With HSE, we obtain for a (010)-oriented surface of ZnBi$_2$F$_8$ (zinc bismuth fluoride) (C2/m, No. 12) (7.3 Å film) an E$_{surf}$ of 0.4 J m⁻².

Calculations on the (11-20) surface of Sc4PtNi2Au (R-3m) (9.1 Å film) with PET-OMat-S (machine-learned potential) yield an E$_{surf}$ of 1.1 J m⁻².

Calculations on a (101)-oriented surface of intermetallic Mg$_5$Pd$_4$Ni (P4/mmm, No. 123) (11.8 Å film) with GGA-PBEsol yield an E$_{surf}$ of 1.7 J m⁻².

With HSE, we obtain for a (100)-oriented surface of intermetallic La$_8$AuZn$_2$ (C2/m, No. 12) (9.0 Å film) (remark: doubtful: it includes the strain energy of another functional's geometry) an E$_{surf}$ of 0.9 J m⁻².

With GGA-PBEsol, we obtain for a (010)-oriented surface of Cd$_5$SSe$_2$Te$_2$ (Cm, No. 8) (8.8 Å film) an E$_{surf}$ of 0.3 J m⁻².

Calculations on a (100)-oriented surface of ordered Mg$_{0.6}$Hg$_{0.4}$Se (I$\bar{4}$m2, No. 119) (8.5 Å film) with r²SCAN yield an E$_{surf}$ of 0.4 J m⁻².

With SevenNet-0 (machine-learned potential), we obtain for a (100)-oriented surface of intermetallic PdCu$_8$ (I4/mmm, No. 139) (11.5 Å film) an E$_{surf}$ of 1.5 J m⁻².

With r²SCAN, we obtain for a (100)-oriented surface of D022 TaNi$_3$ (I4/mmm, No. 139) (7.2 Å film) an E$_{surf}$ of 3.0 J m⁻².

Calculations on a (100)-oriented surface of intermetallic BaIrPdIn$_2$ (P4/nmm, No. 129) (9.3 Å film) with HSE (remark: doubtful: it includes the strain energy of another functional's geometry) yield an E$_{surf}$ of 0.8 J m⁻².

Calculations on a (100)-oriented surface of intermetallic BaGa$_3$Al (I4mm, No. 107) (6.8 Å film) with N12 (remark: doubtful: it includes the strain energy of another functional's geometry) yield an E$_{surf}$ of 0.9 J m⁻².

With GGA-PBEsol, we obtain for a (10$\bar{1}$0)-oriented surface of RbAgF$_2$ (rubidium silver fluoride) (R$\bar{3}$m, No. 166) (11.8 Å film) an E$_{surf}$ of 0.3 J m⁻².

With GGA-PBEsol, we obtain for the (010) surface of Y2FeNiGe4 (Amm2) (4.1 Å film) (remark: doubtful: the cells may differ in a second way, such as a distortion that only some of them made, so their differences needn't come from the stated change) an E$_{surf}$ of 1.3 J m⁻².